DFT results

1. TaNiSi in F-43m: HISS elastic constant C44 96.08 GPa, Poisson's ratio (Hill average) 0.317, longitudinal speed of sound in a polycrystal 5.773 km/s, transverse speed of sound in a polycrystal 2.992 km/s, elastic Debye temperature 407.6 K
2. K3InBr4 in I4/mmm, no. 139: PET-OMat-S (machine-learned potential) elastic constant C44 4.81 GPa, Poisson's ratio (Hill average) 0.284, longitudinal speed of sound in a polycrystal 2.821 km/s, transverse speed of sound in a polycrystal 1.549 km/s, elastic Debye temperature 153.4 K
3. Al4NAs2Bi in I-4, no. 82: PET-OMAD-S (machine-learned potential) elastic constant C44 47.49 GPa, Poisson's ratio (Hill average) 0.298, longitudinal speed of sound in a polycrystal 5.088 km/s, transverse speed of sound in a polycrystal 2.728 km/s, elastic Debye temperature 331.1 K
4. BaMnP in P4/nmm, no. 129: SevenNet-0 (machine-learned potential) elastic constant C44 3.13 GPa, Poisson's ratio (Hill average) 0.292
5. Mg3Rh2PdIn3 in P-62m, no. 189: PET-OMat-S (machine-learned potential) elastic constant C44 36.36 GPa, Poisson's ratio (Hill average) 0.338, longitudinal speed of sound in a polycrystal 4.199 km/s, transverse speed of sound in a polycrystal 2.078 km/s, elastic Debye temperature 263.6 K
6. Sc2Se3 in P-3m1: PET-MAD-S 1.6+D3(BJ) (machine-learned potential) elastic constant C44 8.87 GPa, Poisson's ratio (Hill average) 0.274
7. Mg2ScSn in P4/mmm: PET-OMAD-S (machine-learned potential) elastic constant C44 46.19 GPa, Poisson's ratio (Hill average) 0.199, longitudinal speed of sound in a polycrystal 5.081 km/s, transverse speed of sound in a polycrystal 3.114 km/s, elastic Debye temperature 370.3 K
8. TiCuGe in P4/nmm, no. 129: SevenNet-l3i5 (machine-learned potential) elastic constant C44 52.55 GPa, Poisson's ratio (Hill average) 0.330, longitudinal speed of sound in a polycrystal 5.455 km/s, transverse speed of sound in a polycrystal 2.748 km/s, elastic Debye temperature 373.1 K
9. Hf2O in P-3m1: PET-OMAD-S (machine-learned potential) elastic constant C44 99.41 GPa, Poisson's ratio (Hill average) 0.274, longitudinal speed of sound in a polycrystal 4.536 km/s, transverse speed of sound in a polycrystal 2.531 km/s, elastic Debye temperature 340.2 K
10. MgHg3SeTe3 in R3m, no. 160: DFT-PBEsol elastic constant C44 11.65 GPa, Poisson's ratio (Hill average) 0.352, longitudinal speed of sound in a polycrystal 2.934 km/s, transverse speed of sound in a polycrystal 1.401 km/s, elastic Debye temperature 147.1 K
11. CdHgBe2Te4 in P3m1, no. 156: PET-OMat-S (machine-learned potential) elastic constant C44 15.76 GPa, Poisson's ratio (Hill average) 0.307, longitudinal speed of sound in a polycrystal 3.328 km/s, transverse speed of sound in a polycrystal 1.755 km/s, elastic Debye temperature 189.5 K
12. ScPdCuZn in F-43m, no. 216: DFT-HSE06 elastic constant C44 46.23 GPa, Poisson's ratio (Hill average) 0.375, longitudinal speed of sound in a polycrystal 4.501 km/s, transverse speed of sound in a polycrystal 2.015 km/s, elastic Debye temperature 270.8 K